Computed values

Q: What does DFT (r2SCAN) give for MoPt (Pmma, orthorhombic)?
A: The enthalpy of formation is -0.35 eV/atom.

Task: estimate the BEEF-vdW result for Ce2O3 (P-3m1).
Answer: enthalpy of formation -3.38 eV/atom
When it is measured, the formation enthalpy is -1820 kJ/mol (La2O3 type, 298 K).

Q: What does revPBE give for red bronze KMo3O9 (C2/m, monoclinic)?
A: The enthalpy of formation is -1.90 eV/atom.

Q: What does RPBE give for C15 TmPt2?
A: The enthalpy of formation is -1.09 eV/atom.

Q: What does PBE0 give for beta-NaFeO2?
A: The enthalpy of formation is -1.81 eV/atom.
Experiment gives NaFeO2 (Pna21) a formation enthalpy of -1.809 eV/atom (orthorhombic, 298 K).

Task: estimate the DFT (LDA) result for Nb3Se5Cl7 (P21/m).
Answer: enthalpy of formation -1.15 eV/atom

Q: What does DFT (PBEsol) give for orthorhombic Ba2SiO4 (Pnma, orthorhombic)?
A: The enthalpy of formation is -3.08 eV/atom.
As measured, it has a formation enthalpy of -549.03 kcal/mol, or -3.4012 eV/atom (298 K).

Q: What does DFT (r2SCAN) give for Hf2Au (I4/mmm, tetragonal)?
A: The enthalpy of formation is -0.46 eV/atom.

Task: estimate the vdW-DF-cx result for Cs2TlAgBr6 (Fm-3m).
Answer: enthalpy of formation -1.06 eV/atom

Q: What does rVV10 give for cubic CoSe2 (Pa-3, cubic)?
A: The enthalpy of formation is -0.23 eV/atom.
When CoSe2 (Pa-3) is measured, the formation enthalpy is -105.5 kJ/mol (298.15 K, selected mean of calorimetric and electrochemical cell values).

Task: estimate the r2SCAN0 result for Rb(H2SeO3)(HSeO3) (P212121).
Answer: enthalpy of formation -1.08 eV/atom

Q: What does BLYP give for delta-WC?
A: The enthalpy of formation is -0.05 eV/atom.
In the lab, WC (P-6m2) shows a formation enthalpy of -41 kJ/mol (simple hexagonal metal sublattice, 298 K).

Task: estimate the rev-vdW-DF2 result for Lu5In3 (P63/mcm, hexagonal).
Answer: enthalpy of formation -0.34 eV/atom

Q: What does BLYP give for NiSO4·H2O (C2/c, monoclinic)?
A: The enthalpy of formation is -1.06 eV/atom.

Q: What does DFT (PBE) give for chalcopyrite CuAlSe2 (I-42d)?
A: The enthalpy of formation is -0.63 eV/atom.

Q: What does DFT (PBEsol) give for rock-salt CaSe (Fm-3m)?
A: The enthalpy of formation is -2.05 eV/atom.
Measurements on it find a formation enthalpy of -368.4 kJ/mol.